Calculated properties

We ran r2SCAN+rVV10 on rescaled r2SCAN geometries on S trapped at a vacancy in Pd (Fm-3m) (S next to 8 Pd) (remark: not checked against measurements; run without spin, though r2SCAN would give the crystal moments) and found that its binding energy E_b between the vacancy and the S interstitial (zero-point vibrations omitted, positive if binding is favourable) is 1.50 eV and its zero-point-corrected vacancy binding energy E_bind of interstitial S (ZPE from r2SCAN, positive when binding is favorable) is 1.54 eV.